Simulation summary

With DFT-HSE06, we obtain for the orthorhombic Hg(OH)F(100) surface in P2_12_12_1 (top layer H, then O, F and 2 Hg, from the bulk band edges) an ionization potential of 7.66 eV.
With DFT-HSE06, we obtain for the monoclinic Li3Ba2TaN4(10-1) surface in C2/c (top layer Ba, then N, from the bulk band edges) an ionization potential of 2.27 eV.
Calculations on the tetragonal ordered Hf0.75Ti0.25O2(001) surface in I-42m (top layer 2 O, then HfTi, from the bulk band edges) with DFT-HSE06 yield an ionization potential of 8.78 eV.
Calculations on the (20-1) surface of Sr2MgTeO6 in C2/m (ending in half a plane of Mg over SrO2, from the bulk band edges) with DFT-HSE06 yield an ionization potential of 5.38 eV.
Calculations on the orthorhombic La2Ti2O7(110) surface in Cmc2_1 (top layer O, then Ti and O, from the bulk band edges) with DFT-HSE06 yield an ionization potential of 6.84 eV.
Calculations on the (010) surface of In4As3P in Pmm2 (ending in InAs over InAs and InP, from the bulk band edges) with r²SCAN+rVV10 yield an ionization potential of 5.09 eV.
Calculations on the (001) surface of Bi2O2(SO4) in C2/c (ending in Bi over O, from the bulk band edges) with DFT-HSE06 yield an ionization potential of 6.44 eV.
Calculations on the (010) surface of AgScCr2O8·2H2O in P-1 (ending in H over half a plane of O2H2 and O, from the bulk band edges) with DFT-HSE06 yield an ionization potential of 7.05 eV.
Calculations on the cubic Rb3Tm2Cu4Br13(100) surface in Pn-3 (top layer Br (out of Rb3Br5), then 2 Cu, from the bulk band edges) with DFT-HSE06 (remark: 4f levels left out) yield an ionization potential of 6.69 eV.
With DFT-HSE06, we obtain for the (001) facet of zincospiroffite (Zn2Te3O8) (top layer O, then Te, from the bulk band edges) an ionization potential of 6.68 eV.
With DFT-r2SCAN, we obtain for the monoclinic AgBi3O6(10-1) surface in P2/m (top layer a half layer of Bi, then 2 O, from the bulk band edges) an ionization potential of 5.49 eV.
With DFT-HSE06, we obtain for the triclinic Bi2B8O15(101) surface in P-1 (top layer B, then a half layer of O, a half layer of B, a half layer of O, O and O, from the bulk band edges) an ionization potential of 7.19 eV.
With DFT-HSE06, we obtain for the orthorhombic Sr2Al2O5(110) surface in Ima2 (top layer a half layer of Al, then SrO, from the bulk band edges) an ionization potential of 4.60 eV.
With DFT-r2SCAN, we obtain for the beta-La2WO6(001) surface in P2_12_12_1 (top layer O, then O and 2 O, from the bulk band edges) an ionization potential of 5.86 eV.
Calculations on the tetragonal ordered Mg0.25Cd0.5Zn0.25Se(110) surface in I-4 (top layer Se, then MgCd, from the bulk band edges) with DFT-HSE06 yield an ionization potential of 6.36 eV.
With DFT-HSE06, we obtain for the triclinic BiZrO4(010) surface in P-1 (top layer a half layer of O, then a half layer of O and Bi, from the bulk band edges) an ionization potential of 6.27 eV.
Calculations on the monoclinic SnSe5(100) surface in C2/m (top layer 2 Se, then SnSe, from the bulk band edges) with DFT-HSE06 yield an ionization potential of 6.03 eV.
With DFT-r2SCAN, we obtain for the (120) surface of YBO2Te in Cmc21 (ending in Te (out of YTe) over O, B, Y (out of YTe) and O, from the bulk band edges) an ionization potential of 5.35 eV.
Calculations on the monoclinic LaY15O24(001) surface in C2 (top layer YO3, then LaY, from the bulk band edges) with DFT-r2SCAN yield an ionization potential of 4.82 eV.
With r²SCAN+rVV10, we obtain for the monoclinic ordered AgInSe0.5S1.5(001) surface in C2 (top layer S, then In, from the bulk band edges) an ionization potential of 5.96 eV.
With DFT-r2SCAN, we obtain for the (010) facet of ferruccite (NaBF4) (top layer 2 F, then NaB, from the bulk band edges) an ionization potential of 9.91 eV.
With DFT-HSE06, we obtain for the triclinic CaAsO3(001) surface in P-1 (top layer O (out of AsO2), then AsO (out of AsO2) and As, from the bulk band edges) an ionization potential of 8.51 eV.
With DFT-HSE06, we obtain for the monoclinic As2O3(30-1) surface in P2_1 (top layer O, then O and AsO, from the bulk band edges) an ionization potential of 6.56 eV.
Calculations on the tetragonal Sr3SnS4(100) surface in I4/mmm (top layer Sr3SnS4, then Sr3SnS4, from the bulk band edges) with DFT-HSE06 yield an ionization potential of 3.71 eV.
With DFT-r2SCAN, we obtain for the orthorhombic perovskite YbCrO3(010) surface (top layer YbO, then O, from the bulk band edges) an ionization potential of 2.99 eV.
Calculations on the rhombohedral GdCuO2(01-15) surface in R-3m (top layer a half layer of Cu, then GdO2, from the bulk band edges) with DFT-r2SCAN yield an ionization potential of 4.47 eV.
Calculations on the tetragonal Hg3BeS4(110) surface in I-42m (top layer S, then 2 Hg, from the bulk band edges) with DFT-HSE06 yield an ionization potential of 6.41 eV.
Calculations on the rhombohedral Ba3GdInS6(10-11) surface in R-3c (top layer a half layer of In, then S, from the bulk band edges) with r²SCAN+rVV10 yield an ionization potential of 5.86 eV.
With DFT-HSE06, we obtain for the antiperovskite K3AuO(110) surface (top layer a half layer of K, then KAuO, from the bulk band edges) (remark: The ionisation energy lies outside the usual range, so it may be wrong) an ionization potential of 2.24 eV.
With DFT-HSE06, we obtain for the cubic SrCaAuBi(110) surface in F-43m (top layer SrCaAuBi, then SrCaAuBi, from the bulk band edges) an ionization potential of 3.23 eV.
With DFT-r2SCAN, we obtain for the orthorhombic Cu2CdSiSe4(110) surface in Pmn2_1 (top layer CdSe, then CuSe, from the bulk band edges) an ionization potential of 4.80 eV.
With r²SCAN+U, we obtain for the (131) surface of YCo3O6 in C2/m (ending in 3 O over YCo3, from the bulk band edges) an ionization potential of 5.82 eV.